crystal  system  theory  remark  result
substitutional Y on the Ti site at the TiSi(101)/Si(001) interface  1.69×10¹⁴ per cm²  r2SCAN  another sort of site lies lower; an idealized interface; this method failed its lab check  E(interstitial in Si interior) − E(main interface site) 3.33 eV; energy change on moving the impurity from the main interface site to a substitutional site in the first silicon atomic layer -0.14 eV; energy change on moving the impurity from the main interface site to the Ti site in the first atomic layer of TiSi 0.00 eV; E(Ti site, 2nd TiSi atomic layer) − E(main interface site) 0.83 eV; relative energy (substituting for Ti in atomic layer 3 of TiSi, vs. main interface site) 0.25 eV; ΔE (substituting for Ti in bulk TiSi, relative to the main interface site) 0.39 eV
TiC(111)/4H-SiC(0001) interface with interstitial fluorine  3.05×10¹⁴ per cm²  r2SCAN  a lone dopant may differ; an idealized interface; this method failed its lab check on Si and Ge  E(interstitial, bulk 4H-SiC) − E(main interface site) 4.24 eV; energy change on moving from the main interface site to an interstitial site in the interface 0.00 eV; E(interstitial in TiC bulk) − E(main interface site) 1.68 eV
Se segregated at the SiO2/Si(111) interface on the Si site, abrupt interface model  1.95×10¹⁴ per cm²  r2SCAN  another sort of site lies lower; energies inside the oxide are probably several eV too high; a lone dopant may differ; an idealized interface; this method failed its lab check  ΔE vs. main interface site (Si site, Si interior) 0.84 eV; energy difference ΔE (substitutional site in the 3rd Si atomic plane minus main interfacial site) 0.58 eV; E_rel (substitutional, Si atomic layer 2, main interface site = 0) 0.00 eV; energy change on moving the impurity from the main interface site to a substitutional site in the first silicon atomic layer 0.41 eV; E(X_O, interface) − E(X, main interface site) -1.65 eV; ΔE (substituting for Si in bulk SiO2, relative to the main interface site) 8.14 eV
Ge_Si substitutional impurity at the NiSi(100)∥Si(111) interface  1.3×10¹⁴ per cm²  HSE06  the contact is strongly strained; an idealized interface; the same calculation in r2SCAN failed its lab check  ΔE vs. main interface site (Si site, Si interior) 0.01 eV; energy difference ΔE (substitutional site in the 3rd Si atomic plane minus main interfacial site) 0.00 eV; ΔE (substituting for Si in bulk NiSi, relative to the main interface site) 0.37 eV
arsenic replacing silicon at the interface between PtSi(001) and Si(001)  0.84×10¹⁴ per cm²  HSE06  a nearly equal site gives another shift; an idealized interface; the same calculation in r2SCAN failed its lab check  ΔE vs. main interface site (Si site, Si interior) 0.93 eV; energy difference ΔE (substitutional site in the 3rd Si atomic plane minus main interfacial site) 0.23 eV; E_rel (substitutional, Si atomic layer 2, main interface site = 0) 0.00 eV; energy change on moving the impurity from the main interface site to a substitutional site in the first silicon atomic layer 0.00 eV; ΔE (substituting for Si in bulk PtSi, relative to the main interface site) 1.89 eV
chlorine in an interstitial site at the Si0.5Ge0.5(001)/C49-TiSi2(010) interface  1.62×10¹⁴ per cm²  HSE06  a lone dopant may differ; an idealized interface; the same calculation in r2SCAN failed its lab check  E(interstitial in Si0.5Ge0.5 bulk) − E(main interface site) 2.99 eV; energy change on moving from the main interface site to an interstitial site in the interface 0.00 eV; ΔE for the interstitial in bulk C49-TiSi2 vs. the main interface site 6.82 eV
Al in place of Ga or In at the interface of In0.25Ga0.75As on GaAs(001)  1.56×10¹⁴ per cm²  r2SCAN  -  ΔE (substituting for Ga in bulk GaAs, relative to the main interface site) 0.03 eV; energy at the Ga site in the seventh atomic layer of GaAs relative to the main interface site 0.03 eV; relative energy (substituting for Ga in atomic layer 3 of GaAs, vs. main interface site) 0.03 eV; energy change on moving the impurity from the main interface site to the Ga site in the first atomic layer of GaAs 0.02 eV; E(In site, 2nd In0.25Ga0.75As atomic layer) − E(main interface site) 0.06 eV; E(Ga site, 2nd In0.25Ga0.75As atomic layer) − E(main interface site) 0.00 eV
Mg substituting for Ga at the Al(001)/GaAs(001) interface, As-terminated  1.56×10¹⁴ per cm²  HSE06  an idealized interface; the same calculation in r2SCAN failed its lab check on Si and Ge  ΔE (substituting for Ga in bulk GaAs, relative to the main interface site) 0.62 eV; energy on the Ga site in the fourth atomic layer of GaAs relative to the main interface site 0.32 eV; E(Ga site, 2nd GaAs atomic layer) − E(main interface site) 0.00 eV
substitutional Nb on the Ti site at the TiSi(111)/Si(001) interface  1.12×10¹⁴ per cm²  HSE06  an idealized interface; the same calculation in r2SCAN failed its lab check  E(Ti site, 2nd TiSi atomic layer) − E(main interface site) 0.00 eV; ΔE (substituting for Ti in bulk TiSi, relative to the main interface site) 0.08 eV
F as an interstitial at the interface of Ge on Si(001)  1.69×10¹⁴ per cm²  HSE06  -  E(interstitial in Si interior) − E(main interface site) 0.08 eV; energy change on moving from the main interface site to an interstitial site in the interface 0.00 eV; E(interstitial in Ge interior) − E(main interface site) 0.09 eV
C_Ge or C_Si substitutional defect at the NiSi0.5Ge0.5(010)/Si0.5Ge0.5(001) interface  1.62×10¹⁴ per cm²  HSE06  another sort of site lies lower; an idealized interface; the same calculation in r2SCAN failed its lab check  ΔE (substituting for Si in bulk Si0.5Ge0.5, relative to the main interface site) 0.85 eV; relative energy (substituting for Si in atomic layer 3 of Si0.5Ge0.5, vs. main interface site) 0.64 eV; energy change on moving from the main interface site to an interstitial site in the interface -0.20 eV; energy change on moving the impurity from the main interface site to the Si site in the first atomic layer of NiSi0.5Ge0.5 0.00 eV; ΔE (substituting for Ge in bulk NiSi0.5Ge0.5, relative to the main interface site) 1.98 eV
substitutional La on the Ni site at the NiSi(001)/Si(001) interface  1.12×10¹⁴ per cm²  r2SCAN  another sort of site lies lower; the contact is strongly strained; an idealized interface; this method failed its lab check  ΔE vs. main interface site (Si site, Si interior) 4.13 eV; energy change on moving from the main interface site to an interstitial site in the interface -0.39 eV; E(X_Ni, interface) − E(X, main interface site) 0.00 eV; E(Si site, 2nd NiSi atomic layer) − E(main interface site) -0.32 eV; energy on the Ni site in the fourth atomic layer of NiSi relative to the main interface site 0.39 eV; ΔE (substituting for Ni in bulk NiSi, relative to the main interface site) 3.94 eV
Sb_Si at the 7-fold CoSi2/Si(001) interface  1.69×10¹⁴ per cm²  r2SCAN  a nearly equal site gives another shift; the contact is strongly strained; an idealized interface; this method failed its lab check  ΔE (substituting for Si in bulk CoSi2, relative to the main interface site) 1.03 eV
nitrogen replacing silicon at the interface between NiSi2(110) and Si(110)  1.59×10¹⁴ per cm²  r2SCAN  another sort of site lies lower; a lone dopant may differ; an idealized interface; this method failed its lab check  ΔE vs. main interface site (Si site, Si interior) 1.17 eV; E(interstitial in Si interior) − E(main interface site) 1.27 eV; ΔE vs. main interface site (Si site, atomic layer 5 of Si) 1.14 eV; energy difference ΔE (substitutional site in the 3rd Si atomic plane minus main interfacial site) 1.01 eV; E_rel (substitutional, Si atomic layer 2, main interface site = 0) 0.25 eV; energy change on moving the impurity from the main interface site to a substitutional site in the first silicon atomic layer 0.00 eV
Pb_Ge at the GaAs/Ge(001) heterointerface  1.55×10¹⁴ per cm²  HSE06  -  ΔE vs. main interface site (Ge site, Ge interior) 0.21 eV; energy change on moving the impurity from the main interface site to a substitutional site in the first germanium atomic layer 0.00 eV
Al_Ge substitutional impurity at the NiGe(101)∥Ge(111) interface  1.79×10¹⁴ per cm²  r2SCAN  an idealized interface; this method failed its lab check  relative energy (substituting for Ge in atomic layer 3 of NiGe, vs. main interface site) 0.00 eV; ΔE (substituting for Ge in bulk NiGe, relative to the main interface site) 0.26 eV